Crystal  Space group  Case  experiment  Functional  Remark  Result
wolframite-type nickel tungstate  -  +3% uniaxial strain along [100], other dimensions held  -  SevenNet-l3i5 (machine-learned potential)  not the ground state  minimum optical phonon frequency ω_min at the Γ point (imaginary modes negative) 91.12 cm-1
PtAgCuTa  Pmmm, #47  -  -  PET-OMat-S (machine-learned potential)  -  minimum optical phonon frequency ω_min at the Γ point (imaginary modes negative) -73.91 cm-1
Fe2Pt2PdNi  Cm, #8  -  -  EAM (force field)  -  minimum optical phonon frequency ω_min at the Γ point (imaginary modes negative) 73.25 cm-1
In2AlP2As  P3m1, #156  -  -  GGA-PBEsol  -  minimum optical phonon frequency ω_min at the Γ point (imaginary modes negative) 45.21 cm-1
Sn2GeSb  Cm, #8  -  -  PBE+D3  -  minimum optical phonon frequency ω_min at the Γ point (imaginary modes negative) 29.91 cm-1
HgCdSTe  R3m, #160  -  -  MACE-MPA-0 (machine-learned potential)  -  minimum optical phonon frequency ω_min at the Γ point (imaginary modes negative) 33.33 cm-1
hcp Al  P63/mmc  -0.5% biaxial strain in the (0001) plane  -  EAM (force field)  -  minimum optical phonon frequency ω_min at the Γ point (imaginary modes negative) 120.3 cm-1
cubic antiperovskite MgCNi3  -  -  -  GGA-PBE  -  minimum optical phonon frequency ω_min at the Γ point (imaginary modes negative) 139.1 cm-1
ScAlN2  P3m1  -2.4% uniaxial strain along [11-20]  -  GGA-PBEsol  -  minimum optical phonon frequency ω_min at the Γ point (imaginary modes negative) 194.8 cm-1; mean electronic dielectric constant ε∞ 5.927; long-wavelength index of refraction (isotropic average) 2.434
GaHO2  -  2D slab, on the lattice of AuHO2  -  PW91  -  minimum optical phonon frequency ω_min at the Γ point (imaginary modes negative) 157.3 cm-1
Pb3HfTi2O9  Pmm2, #25  -  -  GGA-PBEsol  -  minimum optical phonon frequency ω_min at the Γ point (imaginary modes negative) 40.73 cm-1
ZnLa4HgSe8  I-4  -  -  PET-MAD-S 1.6 (machine-learned potential)  -  minimum optical phonon frequency ω_min at the Γ point (imaginary modes negative) 14.41 cm-1
SnSiGe2  P3m1, #156  -  -  GFN1-xTB (tight binding)  -  minimum optical phonon frequency ω_min at the Γ point (imaginary modes negative) 40.76 cm-1
YAl3N4  Cm, #8  -  -  GGA-PBEsol  -  minimum optical phonon frequency ω_min at the Γ point (imaginary modes negative) 139.9 cm-1; mean electronic dielectric constant ε∞ 5.522; long-wavelength index of refraction (isotropic average) 2.350
MoAg  Cmmm  -  -  r²SCAN  -  minimum optical phonon frequency ω_min at the Γ point (imaginary modes negative) 66.40 cm-1
magnesium sulfide  P6_3mc, #186  -  MgS (rock-salt, Fm-3m): electronic permittivity 5.11  GGA-PBEsol  -  minimum optical phonon frequency ω_min at the Γ point (imaginary modes negative) 33.88 cm-1; mean electronic dielectric constant ε∞ 4.143
LaScTa2O8  Cm, #8  -  -  GGA-PBEsol  -  minimum optical phonon frequency ω_min at the Γ point (imaginary modes negative) 64.67 cm-1
titanium disulfide  P-3m1, #164  +3% biaxial strain in the (0001) plane, other dimensions held  -  GFN1-xTB (tight binding)  doubtful: it relaxed to a cell whose proportions differ from the given one's by over 8%  minimum optical phonon frequency ω_min at the Γ point (imaginary modes negative) 204.4 cm-1
Li2NaAs  Fm-3m  -  -  PW91  -  minimum optical phonon frequency ω_min at the Γ point (imaginary modes negative) 145.9 cm-1
NbRh3  Pm-3m  -  -  GGA-PBEsol  -  minimum optical phonon frequency ω_min at the Γ point (imaginary modes negative) 156.7 cm-1
BaZrAl8  C2/m  -  -  MACE-MPA-0 (machine-learned potential)  -  minimum optical phonon frequency ω_min at the Γ point (imaginary modes negative) 47.26 cm-1
TiMo  Cmmm, #65  -  -  GGA-PBE  -  minimum optical phonon frequency ω_min at the Γ point (imaginary modes negative) 164.4 cm-1
HfNbCN  P4/mmm, #123  +1% biaxial strain in the (001) plane  -  GGA-PBEsol  -  minimum optical phonon frequency ω_min at the Γ point (imaginary modes negative) 171.7 cm-1
In4P2AsSb  P-4m2, #115  -0.75% biaxial strain in the (001) plane  -  PBE+D3(BJ)  -  minimum optical phonon frequency ω_min at the Γ point (imaginary modes negative) 48.40 cm-1
AuBr  P42/ncm  -  -  PBE+D3(BJ)  -  minimum optical phonon frequency ω_min at the Γ point (imaginary modes negative) 21.18 cm-1; mean electronic dielectric constant ε∞ 6.322; long-wavelength index of refraction (isotropic average) 2.514
4H-copper  -  -  -  GGA-PBE  -  minimum optical phonon frequency ω_min at the Γ point (imaginary modes negative) 72.41 cm-1
Ag2InAl3  Fmm2, #42  -  -  MACE-MPA-0 (machine-learned potential)  -  minimum optical phonon frequency ω_min at the Γ point (imaginary modes negative) 49.77 cm-1
WMoS2Te2  P-6m2, #187  -  -  PBE+D3(BJ)  -  minimum optical phonon frequency ω_min at the Γ point (imaginary modes negative) 30.69 cm-1
Al4GaN5  R-3m  -  -  PET-MAD-S 1.6 (machine-learned potential)  -  minimum optical phonon frequency ω_min at the Γ point (imaginary modes negative) 131.2 cm-1
InGaN2  R3m, #160  -  -  PET-OMAD-S (machine-learned potential)  -  minimum optical phonon frequency ω_min at the Γ point (imaginary modes negative) 101.3 cm-1
Ga2AlP3  I-4m2, #119  -  -  GGA-PBEsol  -  minimum optical phonon frequency ω_min at the Γ point (imaginary modes negative) 96.63 cm-1
titanium monosilicide  Cmmm, #65  -2.4% biaxial strain in the (100) plane  -  PET-OMAD-S (machine-learned potential)  -  minimum optical phonon frequency ω_min at the Γ point (imaginary modes negative) 240.2 cm-1